DFT results

crystal & symmetry & theory & remark & energy of mixing from Mg2NiO4 and Mg2NiS4 in the Cmmm structure [meV/atom] \\
\hline
orthorhombic Mg$_{2}$NiSO$_{3}$ & Amm2 & PBEsol & doubtful: the cell and its end members may not have kept one structure & -19.70 \\